When AuSr4N2 (space group Cmcm, No. 63) is calculated with r2SCAN+rVV10, the permittivity at 633 nm (ε1) is 5.1 and the permittivity at 633 nm (ε2) is 9.8.
We ran r2SCAN+rVV10 on ReOBr4 (space group I4/m, No. 87) and found that its permittivity at 633 nm (ε1) is 2.7 and its permittivity at 633 nm (ε2) is 15.